DFT results

Mn3Ir3Co3PbSi2 (Imm2) / PBEsol / E_f: -0.19 eV per atom
MgScIrPt (P4mm), V_Ir[0] defect, 32-atom cell / r2SCAN / mean density of states in a window of roughly ±0.4 eV centred on E_F: 0.285 states/eV per atom
MoTe2 (P63mc), two-dimensional (2D) nanosheet, 2 layers / LDA / cleavage energy E_cl: 0.22 J/m²
Zr6NiCl15 (Im-3m), Te_Cl defect (site 1 of 2), 1 in 30 / WC (remark: doubtful: it includes the strain energy of another functional's geometry) / substitution energy E_sub: 2.21 eV
MgCdZn6Se8 (P-4m2), V_Zn[0] defect (site 1 of 2), 32-atom cell / PBEsol (remark: doubtful: the moment doesn't fit the electron count, so bands are partly filled on this k-mesh) / total spin moment m_s of the cell: 0.883 μ_B / maximum site-projected spin moment: 0.102 μ_B
orthorhombic Mo2C, N_C defect, 1 in 8 / BLYP / mean density of states in a window of roughly ±0.4 eV centred on E_F: 0.616 states/eV per atom
InTeS (P21/c), (010) face, 10.4 Å film / HSE12 / E_vac − E_CBM: 4.34 eV
YbFe2Ge2 (I4/mmm), Zn_Ge defect, 1 in 10 / PBEsol+SOC (remark: 4f moments left out) / mean density of states in a window of roughly ±0.4 eV centred on E_F: 0.778 states/eV per atom / total spin moment m_s of the cell: 17.57 μ_B / maximum site-projected spin moment: 1.998 μ_B / largest magnitude of the atomic orbital moment μ_L: 0.065 μ_B